Calculated properties

Calculations on the 8-cation-layer α-Al2O3(01-12) slab (corundum, R-3c) in vacuum (p(2×2), bare surfaces, 1 La_Al per 97 Å² cell in the first subsurface cation layer, hkl on a = 4.8, b = 4.8, c = 13.0 Å) with r2SCAN+rVV10 (remark: not checked against measurements) yield a mean effective coordination number of La of 6.2, a mean bond length of La of 2.324 Å, a mean Bader charge of La of 2.04 e and a mean change in the bond vectors far from the dopants of 0.01 Å.

Calculations on a free-standing (111) slab of polar orthorhombic (Pca21) ZrO2 with 6 cation layers (polar along c, 1×2 in-plane supercell, 2 ion pairs adsorbed (OH⁻ on the positive side, H⁺ on the negative side), 2 substitutional lanthanum on zirconium sites and 1 oxygen vacancy per 92 Å² supercell, dopants in the cation plane nearest the negative polar surface) with r2SCAN+rVV10 (remark: not checked against measurements; includes a lasting rearrangement of the host) yield a mean effective coordination number of La of 6.55, a mean bond length of La of 2.442 Å, a mean Bader charge of La of 2.19 e, a shortest distance from La to La of 3.73 Å, a shortest distance from La to O vacancy of 3.41 Å and a mean change in the bond vectors far from the dopants of 0.00 Å.